Simulation summary

Crystal	Space group	System	Functional	ΔEf [eV]
Zn4Ni5Te3O18	C2/c	neutral vacant O site (Va(O)), O-rich	r2SCAN+U	2.97
Fe2Ni3	C2/m	neutral vacant Fe site (Va(Fe)), Fe-rich	r²SCAN	1.75
Mg2Mn2Ta2O9	P-3c1	neutral vacant O site (Va(O)), O-rich	r²SCAN	6.39
ordered chalcopyrite zinc tin phosphide	-	neutral vacant Zn site (Va(Zn)), Zn-rich	r2SCAN+rVV10	3.19
KInTe2	I4/mcm	neutral In vacancy, In-rich	r²SCAN	3.37
InAlO3	P63/mmc	neutral vacant O site (Va(O)), O-rich	HSE06	4.77
Mg3CdSe4	P-43m	neutral vacant Cd site (Va(Cd)), Cd-rich	r2SCAN+rVV10	4.39
Al2IrO6	P321	neutral O vacancy, O-rich	r²SCAN	3.13
Ce2FeRu3	R-3m	neutral vacant Fe site (Va(Fe)), Fe-rich	r2SCAN+rVV10	1.67
K2Pt2Sn	C2/c	neutral vacant Sn site (Va(Sn)), Sn-rich	r2SCAN+rVV10	2.83
IrGa2	Fm-3m	neutral vacant Ga site (Va(Ga)), Ga-rich	r²SCAN	1.84
half-Heusler TiRhSn	-	neutral vacant Ti site (Va(Ti)), Ti-rich	r²SCAN	2.65
ThMn2Co3	P6/mmm	neutral vacant Co site (Va(Co)), Co-rich	r²SCAN	1.77
Sr2ScGaO5	Ima2	neutral vacant O site (Va(O)), O-rich	r²SCAN	4.58
Nd5AgTe4	Immm	neutral Te vacancy, Te-rich	r2SCAN+rVV10	4.26
InSb3Se6	P21/m	neutral vacant In site (Va(In)), In-rich	r²SCAN	2.86